crystal	system	functional	remark	Δμ<sub>z</sub> per cell (surface with adsorbed products − initial surface, z pointing out of the surface) [e Å]
Si(111) with a single fluorine atom chemisorbed on each first-layer silicon atom	etch step (*Si)2SiF2 + Br2(g) → (*Si)SiBrF2 + *SiBr (Br2 breaking the Si-Si back bond; once the site has reacted with 1 F2), simulation box with 1.15 nm² in-plane area	r²SCAN+rVV10	an adsorbed atom starts beneath the surface; other bonds change too	0.09